We ran DFT (r2SCAN) on the (001) surface plane of intermetallic YHf₂Au₇ in P4/nmm and found that its work function is 4.1 eV.
We ran DFT (r2SCAN) on lutetium cobalt boride (LuCo₄B₄) in P4₂/nmc and found that its shear modulus is 116 GPa and its Young's modulus is 301 GPa.
When the (001) surface of Ba4Nd2Cu5TaO14 in P4/mbm is calculated with DFT (r2SCAN), the surface energy is 1.4 J/m².
When Li₆HgSi₃Te₂S₈ in C2 is calculated with hybrid DFT (HSE06), the calculated least direct gap is 3.37 eV and the calculated band gap with spin-orbit coupling is 3.11 eV.
When intermetallic Co₈IrPt₂₃ in P4/mmm is calculated with DFT (r2SCAN), the density is 18.70 g/cm³, the energy above competing phases is 38 meV/atom, the cohesive energy is 5.58 eV/atom and the states at Fermi level is 0.82 per eV per atom.
When Cs₄BaSrTh₂O₈ in C2/m is calculated with DFT (r2SCAN), the volume is 22 Å³ per atom.
When intermetallic Mn₂Co₃Al in Cmmm is calculated with DFT (r2SCAN), the spin polarisation of the current, negative for the minority spin is 86 %, the lowest plasma frequency of any direction is 2.34 eV, the highest plasma frequency of any direction is 3.70 eV, the resistivity times mean free path is 18.5 10⁻¹⁶ Ω m², the resistivity times mean free path, along the best axis is 14.5 10⁻¹⁶ Ω m² and the resistivity times mean free path, along the worst axis is 33.5 10⁻¹⁶ Ω m².
We ran hybrid DFT (HSE06) on thallium tantalum oxide (Tl₃TaO₄) in P6₃ and found that its calculated band gap is 3.6 eV.
When Mg₈(TeO₄)(SO₄)₇ in Cm is calculated with r2SCAN0, the calculated band gap is 6.7 eV.
We ran HSE06, as a correction to r2SCAN+rVV10 on the (010) surface plane of CuAlTe₂ (copper aluminum ditelluride) in Pmc2₁ and found that its ionisation energy by HSE06 is 5.06 eV and its electron affinity by HSE06 at the most stable face is 3.32 eV.
We ran r2SCAN+U on PbNi2O3 in P4/nmm and found that its largest atomic moment is 1.65 μB, its magnetisation is 0.00 T and its lead of parallel spins over the best other order is -89.3 meV per magnetic atom.
When the (201) surface plane of pyrite-type zinc disulfide is calculated with DFT (r2SCAN), the surface energy is 0.4 J/m².
We ran hybrid DFT (HSE06) on W3Te2S4 in C2/c and found that its calculated least direct gap is 1.62 eV and its calculated band gap with spin-orbit coupling is 1.33 eV.
When zirconium aluminum germanide (Zr₆AlGe) in Fm3̄m is calculated with DFT (r2SCAN), the density is 6.51 g/cm³, the energy above competing phases is 110 meV/atom, the cohesive energy is 5.55 eV/atom and the states at Fermi level is 0.66 per eV per atom.
When TbCuTeS in P2₁/c is calculated with hybrid DFT (HSE06) (remark: 4f moments left out), the net moment is 0.0 μB per atom.
We ran DFT (r2SCAN) on intermetallic Zr₅ZnPb₃ in P6₃/mcm and found that its energy of formation is -0.4 eV per atom.
When Mo₃S₃Br in R3̄ is calculated with DFT (r2SCAN), the density is 5.53 g/cm³, the energy above competing phases is 11 meV/atom, the cohesive energy is 4.68 eV/atom and the states at Fermi level is 0.63 per eV per atom.
We ran BEEF-vdW, on RPBE's structures on the (111) surface plane of platinum silicide (PtSi₂) in Fm3̄m (slab: large) and found that its adsorption energy of H by BEEF-vdW is -0.26 eV, its adsorption energy of CO by BEEF-vdW is -0.21 eV and its adsorption energy of H less that of CO by BEEF-vdW is -0.05 eV.
When intermetallic Ta₂CoAu in P4/nmm is calculated with DFT (r2SCAN), the bulk modulus is 196 GPa.
When bismuth aluminum oxide (BiAlO₃) in P2₁/c is calculated with r2SCAN+rVV10, the volume is 14 Å³ per atom.
We ran hybrid DFT (HSE06) on indium gallium sulfide (In₂Ga₄S₉) in P4̄n2 and found that its calculated least direct gap is 2.66 eV and its calculated band gap with spin-orbit coupling is 2.60 eV.
We ran r2SCAN+rVV10 on the (001) surface plane of indium tungsten oxide (In₂WO₄) in P2₁2₁2₁ (remark: perhaps lowered by a distortion) and found that its surface energy is 0.5 J/m².
When interstitial H in Ni8GaAl in Amm2 is calculated with DFT (r2SCAN), the binding energy of one added H atom is 0.23 eV, the volume that one added H atom takes up is 1.9 Å³, the change of the cell's net moment with one H atom added is -0.72 μB and the net moment lost on adding one H atom is 0.72 μB.
When vanadium molybdenum carbide (V₃MoC₃) in I4̄3m is calculated with DFT (r2SCAN), the bulk modulus is 257 GPa.